Formula; System; Theory; Remark; Result
amorphous InGaZnO4 of low density (4.75 g/cm³); "O atom (bonded to 2 In and 2 Zn; 2.76 Å from the defect) at an O vacancy (charge 0; the missing O was bonded to 3 In; nearest metals In at 1.7 Å, In at 1.9 Å, In at 2.0 Å, Zn at 3.1 Å and Zn at 3.4 Å)"; LAK on r2SCAN geometries; "such values missed their lab check; a learned potential made the glass"; ¹⁷O quadrupolar coupling constant C_Q -1.70 MHz
amorphous indium gallium zinc oxide with an atomic ratio of In:Ga:Zn = 1:1:2; "O atom (of a hydroxyl; neighbours Ga at 1.90 Å (which has 4 O), Zn at 2.07 Å (5 O); H at 0.978 Å; 0.98 Å from the defect) at interstitial H (charge +1; as a hydroxyl; nearest metals Ga at 2.4 Å, Zn at 2.6 Å, Zn at 2.8 Å, Ga at 2.8 Å and In at 3.0 Å)"; HSE06 on r2SCAN geometries; "such values missed their lab check; a learned potential made the glass"; "¹⁷O quadrupolar coupling constant C_Q -5.72 MHz; asymmetry parameter η of the electric field gradient tensor 0.86"
amorphous Ga-Zn mixed oxide with a molar Ga-to-Zn ratio of 1:2; "O atom (bonded to 2 Ga and 1 Zn; 2.57 Å from the defect) at interstitial H (charge +1; as a hydroxyl; nearest metals Ga at 2.4 Å, Zn at 2.5 Å, Zn at 2.6 Å, Ga at 2.8 Å and Zn at 3.1 Å)"; HSE06 on r2SCAN geometries; "such values missed their lab check; a learned potential made the glass"; ¹⁷O quadrupolar coupling constant C_Q 5.45 MHz
amorphous In-Zn oxide (In:Zn = 5:1); "O atom (bonded to 4 In; 3.28 Å from the defect) at interstitial H (charge +1; as a hydroxyl; nearest metals In at 2.6 Å, In at 2.7 Å, In at 2.7 Å, In at 2.8 Å and In at 3.0 Å)"; HSE06 on r2SCAN geometries; "such values missed their lab check; a learned potential made the glass"; ¹⁷O quadrupolar coupling constant C_Q 1.71 MHz
amorphous In-Ga-Zn oxide (In:Ga:Zn = 4:2:3); "O atom (bonded to 3 In and 1 Zn; to 2 In and 1 Zn without the defect; 2.99 Å from the defect) at an O vacancy (charge +2; the missing O was bonded to 1 In, 1 Ga and 2 Zn; nearest metals Zn at 2.1 Å, In at 2.5 Å, Ga at 2.6 Å, Zn at 2.7 Å and Zn at 3.5 Å)"; HSE06 on r2SCAN geometries; "such values missed their lab check; a learned potential made the glass; includes a lasting rearrangement of the glass"; ¹⁷O quadrupolar coupling constant C_Q 2.59 MHz
amorphous In-Ga-Zn oxide (In:Ga:Zn = 2:1:1); O atom (bonded to 2 In, 1 Ga and 1 Zn at 1.85 to 2.17 Å), defect-free, quenched sample 1; DFT (r2SCAN); "such values missed their lab check; a learned potential made the glass; the sign means little, as η is near 1"; "¹⁷O quadrupolar coupling constant C_Q 2.12 MHz; asymmetry parameter η of the electric field gradient tensor 0.94"
amorphous indium gallium zinc oxide with an atomic ratio of In:Ga:Zn = 2:2:1; "O atom (bonded to 3 In and 1 Ga; 3.76 Å from the defect) at interstitial H (charge -1; as a hydroxyl; nearest metals Ga at 2.6 Å, In at 2.6 Å, Ga at 2.6 Å, In at 2.7 Å and Ga at 3.1 Å)"; HSE06 on r2SCAN geometries; "such values missed their lab check; a learned potential made the glass; it may ionize in a larger cell; metals trap two of the electrons, and in HSE06 such forms are almost never as stable as charge +1"; ¹⁷O quadrupolar coupling constant C_Q 3.80 MHz
amorphous indium gallium zinc oxide with an atomic ratio of In:Ga:Zn = 5:1:3; "O atom (bonded to 1 In, 1 Ga and 2 Zn; 3.65 Å from the defect) at an O vacancy (charge +2; the missing O was bonded to 2 In and 2 Zn; nearest metals In at 2.4 Å, Zn at 2.5 Å, Zn at 2.5 Å, In at 2.7 Å and Zn at 3.0 Å)"; DFT (r2SCAN); "such values missed their lab check; a learned potential made the glass"; "¹⁷O quadrupolar coupling constant C_Q -2.91 MHz; asymmetry parameter η of the electric field gradient tensor 0.33"